Computed values

low-density a-InGaZnO$_4$ model with ρ = 4.75 g·cm⁻³, Zn atom (bonded to 4 O; 2.80 Å from the defect) at interstitial H (charge -1; as a hydroxyl; nearest metals In at 2.5 Å, Zn at 2.6 Å, In at 2.8 Å, Zn at 2.8 Å and Zn at 2.8 Å) by r2SCAN meta-GGA (remark: such values missed their lab check; a learned potential made the glass; metals trap two of the electrons, and in HSE06 such forms are almost never as stable as charge +1; includes a lasting rearrangement of the glass) => quadrupole coupling C_Q of ⁶⁷Zn -16.4 MHz, field-gradient asymmetry η 0.40